Calculated properties

Compound & Space group & System & experiment & Method & Remark & Result \\
\hline
Ti$_2$HfCN$_2$ & I4mm, no. 107 & - & - & DFT (PBEsol) & - & cell length a 3.069 Å; c lattice constant 13.14 Å \\
CdSb$_4$ & P2$_1$/c, no. 14 & (001) surface, thickness t = 4.5 Å & - & RPBE & doubtful & calculated direct band gap 0.706 eV \\
CdZn2O3 & R3 & - & - & MACE-MPA-0 (machine-learned potential) & - & atomic volume 13.8 Å^3/atom \\
Pt2GeSi & Pmma & (100) surface, 7.5 Å film & - & r2SCAN meta-GGA & - & γ$_{surf}$ 0.72 J/m² \\
CsKSnCl$_6$ & F$\bar{4}$3m, no. 216 & (110) surface, thickness t = 3.7 Å & - & DFT (PBE) & - & γ$_{surf}$ 0.09 J/m² \\
Ni$_2$CuSn & Ama2, no. 40 & - & - & r2SCAN+rVV10 & doubtful: it includes the strain energy of another functional's geometry & ΔH$_f$ -0.11 eV/atom \\
LaRh$_2$B$_2$C & I4/mmm, no. 139 & (100) surface, thickness t = 5.8 Å & - & r2SCAN meta-GGA & - & WF 3.89 eV \\
ZrTaC$_2$ & P4/mmm, no. 123 & (110) surface, thickness t = 9.2 Å & - & PET-MAD-S 1.6 (machine-learned potential) & - & γ$_{surf}$ 1.60 J/m² \\
GeC$_7$ & P$\bar{4}$3m, no. 215 & - & - & r2SCAN meta-GGA & - & B$_0$ 333 GPa \\
rock-salt InN & Fm$\bar{3}$m, no. 225 & (001) surface, thickness t = 16.3 Å & - & DFT (PBEsol) & - & mean nearest-neighbour (NN) spacing 2.309 Å; slab thickness between the outermost nuclei 13.90 Å; shortest interatomic distance 2.298 Å \\
Heusler CrFe$_2$Al & - & (110) surface, thickness t = 4.0 Å & - & DFT (PBE) & doubtful & density of electronic states g(E) within roughly 0.2 eV on either side of the Fermi level 1.155 states/eV per atom; electron spin polarization in an energy window around E$_F$ 2.98 %; highest spin moment of any atom 1.708 Bohr magnetons \\
fcc Ti & - & (111) surface, thickness t = 14.2 Å & Ti (phase not stated): mean surface energy = 1.7 J/m² (high temperature, printed temperature unit doubtful) & DFT (PBE) & - & γ$_{surf}$ 1.84 J/m² \\